We ran r²SCAN+rVV10//rev-vdW-DF2 on the tungsten film growth reaction WCl₆(g) + 3 Al(CH₃)₃(g) → W(s) + 3 Al(CH₃)Cl₂(g) + 3 C₂H₆(g) (remark: this method missed its lab check, putting depositions too far uphill) and found that its reaction energy (electronic) is -7.63 eV, its reaction free energy at 200 °C with each gas at 1 bar is -8.34 eV, its reaction free energy at 300 °C with each gas at 1 bar is -8.53 eV and its reaction free energy at 400 °C with each gas at 1 bar is -8.71 eV.
We ran r²SCAN+rVV10//rev-vdW-DF2 on the reaction 3 Al(CH3CH(CH2)CH3)3(g) + 2 Ni(PF3)4(g) → Ni2Al3(s) + 9/2 CH3CH(CH3)CH3(g) + 9/2 CH3C(CH2)CH3(g) + 8 PF3(g) (remark: this method missed its lab check, putting depositions too far uphill) and found that its reaction energy (electronic) is 2.18 eV, its reaction free energy at 200 °C with each gas at 1 bar is -7.39 eV, its reaction free energy at 300 °C with each gas at 1 bar is -9.22 eV and its reaction free energy at 400 °C with each gas at 1 bar is -11.02 eV.
We ran r²SCAN+rVV10//rev-vdW-DF2 on the reaction Cu(P(CH3)3)Cp(g) + 17/2 H2O2(g) → Cu(s) + P(CH3)3(g) + CO2(g) + 4 CO(g) + 11 H2O(g) (remark: this method missed its lab check, putting depositions too far uphill) and found that its reaction energy (electronic) is -23.33 eV, its reaction free energy at 200 °C with each gas at 1 bar is -28.90 eV, its reaction free energy at 300 °C with each gas at 1 bar is -29.97 eV and its reaction free energy at 400 °C with each gas at 1 bar is -31.01 eV.
We ran optB88-vdW//rev-vdW-DF2 on the reaction Co(acac)3(g) + 3/2 SiH3Cl(g) → CoSi(s) + 21/8 CH3CHCHC(CH3)O(g) + 1/2 SiHCl3(g) + 3/2 CO2(g) + 3/8 CO(g) + 2 H2(g) (acac: acetylacetonate) (remark: this method missed its lab check, putting depositions too far uphill) and found that its reaction energy (electronic) is 1.19 eV, its reaction free energy at 200 °C with each gas at 1 bar is -2.47 eV, its reaction free energy at 300 °C with each gas at 1 bar is -3.16 eV and its reaction free energy at 400 °C with each gas at 1 bar is -3.86 eV.
When the reaction Rh(CH2CHCH2)3(g) + 3/2 CH3OH(g) → Rh(s) + 3 CH3CHCH2(g) + 3/2 HCHO(g) is calculated with RPBE//rev-vdW-DF2 (remark: this method missed its lab check, putting depositions too far uphill), the reaction energy (electronic) is -0.76 eV, the reaction free energy at 200 °C with each gas at 1 bar is -2.69 eV, the reaction free energy at 300 °C with each gas at 1 bar is -3.06 eV and the reaction free energy at 400 °C with each gas at 1 bar is -3.41 eV.
When the reaction Ti(N(CH3)2)3Cp(g) + Si2H6(g) → TiSi2(s) + CpH(g) + 3 CH3NCH2(g) + 4 H2(g) is calculated with rev-vdW-DF2 (remark: this method missed its lab check, putting depositions too far uphill), the reaction energy (electronic) is 3.77 eV, the reaction free energy at 200 °C with each gas at 1 bar is -0.64 eV, the reaction free energy at 300 °C with each gas at 1 bar is -1.43 eV and the reaction free energy at 400 °C with each gas at 1 bar is -2.22 eV.
When the reaction 5 AlH3(N(CH3)3)(g) + ZrI4(g) → ZrAl3(s) + 2 AlHI2(g) + 5 N(CH3)3(g) + 13/2 H2(g) is calculated with r²SCAN+rVV10//rev-vdW-DF2 (remark: this method missed its lab check, putting depositions too far uphill), the reaction energy (electronic) is 0.58 eV, the reaction free energy at 200 °C with each gas at 1 bar is -4.17 eV, the reaction free energy at 300 °C with each gas at 1 bar is -5.08 eV and the reaction free energy at 400 °C with each gas at 1 bar is -6.00 eV.
When the reaction RuH2(PF3)4(g) + AlH(CH3)2(g) → RuAl(s) + 4 PF3(g) + 1/2 H2(g) + 2 CH4(g) is calculated with optB88-vdW//rev-vdW-DF2 (remark: this method missed its lab check, putting depositions too far uphill), the reaction energy (electronic) is -0.81 eV, the reaction free energy at 200 °C with each gas at 1 bar is -3.79 eV, the reaction free energy at 300 °C with each gas at 1 bar is -4.39 eV and the reaction free energy at 400 °C with each gas at 1 bar is -4.97 eV.